{"compound": "YAu2", "space_group": "I4/mmm", "system": "averaged over orientations, single crystal with fully diffuse surfaces", "method": "PBEsol + a Boltzmann size-effect model", "remark": "not checked against measurements; its bulk resistivity comes from a calculation that missed its lab check", "resistivity at 295 K for a film thickness of 5 nm [micro-ohm cm]": 24.6, "resistivity at 295 K for a film thickness of 10 nm [micro-ohm cm]": 17.7, "resistivity at 295 K for a film thickness of 20 nm [micro-ohm cm]": 13.9, "resistivity at 295 K for a film thickness of 50 nm [micro-ohm cm]": 11.6}
{"compound": "cleavage of the Si–Si bond in the Si cluster model SiH(SiH3)F-SiH3 by aqueous OH⁻", "system": "3 further explicit waters, etchant at 1 mol/L, an alternative to the lowest path found, associative path", "method": "LC-ωPBE-D3(BJ)/SMD//B3LYP-D4", "remark": "this method missed its lab check", "effective activation Gibbs energy at 25 °C (maximum rise above the lowest preceding minimum, reactants included) [kJ mol⁻¹]": 44.3}
{"compound": "clean Si(111)-2×2 with adatoms", "system": "band of the Si-H stretch of SiH bonded to four Si (one mode per cell) at the reacting site after the step PH3(g) → PH2* + H* (at an adatom and the nearest rest atom (bare Si and bare Si)), 1.5 nm² cell", "method": "rev-vdW-DF2", "remark": "the product may have lower forms", "ν̃_harm [cm^-1]": 2049}
{"compound": "Si0.5Ge0.5(100)-(2×1) with Cl-capped dimers (one Cl per dimer atom) and adsorbed CF4", "system": "coverage 0.82 per nm², intact", "method": "ωB97M-V//r2SCAN+rVV10", "remark": "not checked against measurements; one random arrangement of the alloy", "ΔE_ads (negative means binding) [eV]": -0.14}